First-principles data

r2SCAN predicts that Co3Ni2Be4P [P4mm] has a V/N of 8.8 Å³ per atom.
HSE06 gives BeGaAsTe [R3m] a calculated electronic band gap of 1.58 eV.
r2SCAN gives CsLiSO3·2H2O [Cm] a calculated electronic band gap of 5.01 eV.
r2SCAN+D4 gives IrTeI [Pnma] a calculated electronic band gap of 0.24 eV.